DFT results

Q: What does MACE-MPA-0 (machine-learned potential) give for Au1 Cu2 Mn3 Sn2 [Pm, #6] (remark: doubtful: the cell and its end members may not have kept one structure)?
A: The mixing energy relative to Mn₃Cu₃Sn₂ and Mn₃Au₃Sn₂ in the Amm2 structure is -5.134 meV/atom.